Y,Nb-codoped polar orthorhombic ZrO2 (Pca2₁) with 6.25% Y and 6.25% Nb on the cation sites, fully relaxed (zero stress), one Zr28Y2Nb2O64 SQS realization, single ferroelectric domain, Voigt axes 1 ∥ long lattice vector and 3 ∥ P counted from fluorite by HSE06 (remark: not checked against measurements) => elastic stiffness constant C44 86 GPa, elastic stiffness constant C55 77 GPa, elastic stiffness constant C66 116 GPa
BuSH adsorbed on amorphous Si3N4 with 4.3 NH2 and 4.3 NH per nm², molecular adsorbate, areal density 0.86 nm⁻² by RPBE-D3//r2SCAN+rVV10 (remark: not checked against measurements; one small patch, and a learned potential made the glass; the surface is metastable, as it has a lower form) => E_ads (negative for stable adsorption) -0.79 eV
gas-phase reaction Pt(OAc)2 → Pt(OAc) + OAc by ωB97M-V//PBE0-D3(BJ) (remark: not checked against measurements) => bond dissociation enthalpy at 298 K 457.2 kJ/mol, ΔG (298 K, 1 bar) 390 kJ/mol, ΔG (500 K, 1 bar) 344 kJ/mol, ΔG (700 K, 1 bar) 299 kJ/mol
polar orthorhombic Hf0.5Zr0.5O2 (space group 29) with cation-site Sc at 12.5% and compensating O vacancies on 3.12% of the O sublattice, (111) film, -2% biaxial strain, Hf14Zr14Sc4O62 SQS cell, single domain, axis 1 = long axis, axis 3 ∥ P (fluorite reference) by r²SCAN (remark: not checked against measurements; the polar phase is strongly distorted) => elastic stiffness constant C11 343 GPa, elastic stiffness constant C22 419 GPa, elastic stiffness constant C33 435 GPa, elastic stiffness constant C23 148 GPa, elastic stiffness constant C13 116 GPa, elastic stiffness constant C12 158 GPa
magnesium aluminium oxide spinel in Fd-3m, Li atom occupying a Mg lattice site by HSE06 => nearest-neighbour distance dNN of Li (neighbour: O), charge +1 1.80 Å, Li off-site displacement, q = +1 0.39 Å, nearest-neighbour distance dNN of Li (neighbour: O), charge 0 1.87 Å, Li off-site displacement, q = 0 0.29 Å, nearest-neighbour distance dNN of Li (neighbour: O), charge -1 1.95 Å, Li off-site displacement, q = -1 0.00 Å
bare Ru(0001) surface, reaction Ru(dmbd)(CO)3 → Ru(dmbd)(CO)2* + CO* (Ru(dmbd)(CO)3 = tricarbonyl(2,3-dimethylbutadiene)ruthenium) at a full inhibitor layer of butanal (bound by butanal → C4H7O* + ½ H2; 3.8 per nm²), cell footprint 1.57 nm² by r2SCAN+rVV10 (remark: not checked against measurements; an unconfirmed saddle; the inhibitors move aside, over an unknown barrier; the top may be a constrained point on the way into the layer) => energy of the transition state with respect to the separated reactants 0.65 eV, activation energy Ea referenced to the adsorbed state 1.26 eV
a-TiO2 slab with 4.1 surface OH per nm², reaction O-H* + Ru(C6H6)(chd) → O-Ru(C6H6)(chd·H)* (Ru(C6H6)(chd) = (benzene)(1,3-cyclohexadiene)ruthenium), at a gas pressure of 10 Pa, in a 1.46 nm² simulation cell by transition-state theory on optB88-vdW//r2SCAN+rVV10 (remark: r2SCAN+rVV10 missed its lab check on sticking probabilities; a lower path may exist; one patch of a glass that a learned potential made) => Arrhenius activation energy at 250 °C, relative to the adsorbed state 0.37 eV, lg(k/s⁻¹) for the reaction starting from the adsorbed state, 250 °C 8.2, log10 of the rate constant of the reverse reaction in s⁻¹ at 250 °C 6.6, lg(rf / s⁻¹) per site, reverse reaction excluded, T = 250 °C 4.1
additional copper atom in the amorphous HfSiO4 matrix, q = -1, midgap Fermi level, mean over the most stable site in each supercell by DD-PBE0 on r2SCAN geometries (remark: not checked against measurements; a learned potential made the glass) => incorporation energy relative to an isolated Cu atom 0.51 eV
(101)-oriented α-cristobalite SiO2 with single ≡Si–OH groups at a surface concentration of 4.9 nm⁻², reaction O-H* + SiMe3(NMe2) → O-SiMe3* + HNMe2 (SiMe3(NMe2) = (dimethylamino)trimethylsilane), at a gas pressure of 10 Pa, in a 1.63 nm² simulation cell by transition-state theory on r2SCAN+rVV10 (remark: this method missed its lab check on sticking probabilities) => log10(net TOF / s⁻¹) at 150 °C, without competing reactions 1.0, log10(net TOF / s⁻¹) at 250 °C, without competing reactions 0.3, log10(net TOF / s⁻¹) at 350 °C, without competing reactions -0.2, log10(net TOF / s⁻¹) at 450 °C, without competing reactions -0.5
SiGe:C (F-43m, [C] = 1.5×10²¹ cm⁻³, 6.25% of the Ge sublattice), non-SOC calculation, ordered alloy host at its undoped r2SCAN lattice constants, periodic neutral impurity array by TASK on r2SCAN geometries (remark: not checked against measurements) => energy separation of the L valley from the lowest conduction band minimum in the undoped crystal 0.541 eV
the aqueous equilibrium [Al(C4H4O6)(H2O)4]⁺ ⇌ [Al(C4H3O6)(H2O)3] + H2O + H⁺, ligand, in any protonation state: L-tartrate by PBE0-D3(BJ)/SMD//B3LYP-D4 with 12 explicit outer waters (remark: the same calculation in ωB97M-V/SMD missed its lab check; the method's mean absolute error on like measurements is 2.2 log units) => pK_a at 25 °C 0.8
Si replacing Hf in the Pt(111)/m-HfO2(010)/Pt(111) MIM stack, in m-HfO2, 3.2 Å from the outermost atomic plane of the electrode at interface 1, coordinated by 7 O, 9.4×10¹³ cm⁻² by LAK (remark: one site in one model; the defect moves or rebonds away from this site; run without spin; not checked against measurements) => formation energy E_f with EF set by the electrode (Si and hcp Hf references) 2.60 eV
gaseous GaCl3(SMe2)⁻, doublet, in loosely held pieces, anion of: trichloro(dimethyl sulfide)gallium by ωB97X-D3(BJ) => zero-point energy 2.188 eV
a-InGaZnO4 obtained at a quenching rate of 3 K ps⁻¹, O atom (neighbours Ga at 1.87 Å (which has 5 O), Zn at 1.91 Å (4 O), In at 2.05 Å (5 O); 2.52 Å from the defect) at interstitial H (charge 0; as H on metal; nearest metals Zn at 1.8 Å, Ga at 2.7 Å, Zn at 2.8 Å, Ga at 3.1 Å and Ga at 3.2 Å) by r²SCAN (remark: a learned potential made the glass; this form is never the stable one in HSE06) => ¹⁷O Fermi contact term -27.0 MHz, ¹⁷O HFC tensor principal value of least magnitude -16.0 MHz, principal value of A(¹⁷O) with the second-largest magnitude -16.6 MHz, largest-magnitude principal component of the oxygen-17 hyperfine interaction -48.3 MHz
aqueous cleavage of the Hf-O bond of Hf(OH)3-OZr(OH)3 (a cluster model of doped or mixed HfO2) by HF2⁻, with 3 more explicit water molecules and 1 mol dm⁻³ etchant, entering group attaches to the metal first, not the most favourable route found by LC-ωPBE-D3(BJ)/SMD//B3LYP-D4 (remark: this method missed its lab check; the metal has fewer neighbors than in many solids, so may react far more easily than its film; the metal may hold too few waters; ωB97M-V's barriers on metals are below measured ones; forms with a further bridge, which can be much lower, were left out) => Δ‡G at 25 °C (greatest increase from the reactants or any preceding local minimum) 62.9 kJ/mol
extra Ru atom in amorphous phosphosilicate with eight Si per P, most stable site in each amorphous cell, cell-averaged by PBEsol on r2SCAN geometries (remark: not checked against measurements; the glass is a bond-switching model) => (3+/2+) CTL above the VBM 0.03 eV, (2+/+) CTL above the VBM 1.51 eV, (+/0) CTL above the VBM 1.92 eV, (0/−) CTL above the VBM 3.52 eV